Simulation summary

| compound | symmetry | method | remark | result |
|---|---|---|---|---|
| ScFeRuCP | Cmc21 | PET-OMat-S (machine-learned potential) | - | Hill shear modulus 74.12 GPa; VRH-averaged elastic modulus E 197.8 GPa; maximum phonon frequency at Γ (simulation cell) 954.5 1/cm; mixing enthalpy with respect to Cmcm ScFe2CP and Cmcm ScRu2CP 23.87 meV per atom; Voigt-Reuss-Hill Poisson ratio ν_VRH 0.335; longitudinal sound speed in the polycrystalline material 6.866 km/s |
| Nb2MoSiGe | Pmc21 | PET-OMat-S (machine-learned potential) | - | Hill shear modulus 96.59 GPa; VRH-averaged elastic modulus E 247.5 GPa; maximum phonon frequency at Γ (simulation cell) 405.7 1/cm; mixing enthalpy with respect to P4/mbm Nb2MoSi2 and P4/mbm Nb2MoGe2 2.057 meV per atom; Voigt-Reuss-Hill Poisson ratio ν_VRH 0.281; longitudinal sound speed in the polycrystalline material 6.329 km/s |
| Ti2CuAl3 | P63/mmc | r2SCAN meta-GGA | doubtful | Hill shear modulus 94.58 GPa; VRH-averaged elastic modulus E 227.3 GPa; second-order elastic constant C11 255.1 GPa; second-order elastic constant C12 57.84 GPa; second-order elastic constant C13 62.74 GPa; second-order elastic constant C33 266.2 GPa |
| zinc-blende germanium carbide | - | DFT (PBEsol) | - | Hill shear modulus 150.0 GPa; VRH-averaged elastic modulus E 356.7 GPa; ΔH_mix from the Fd-3m end members C and Ge 375.3 meV per atom; Voigt-Reuss-Hill Poisson ratio ν_VRH 0.189; longitudinal sound speed in the polycrystalline material 8.170 km/s; transverse sound velocity vt of the polycrystalline aggregate 5.062 km/s |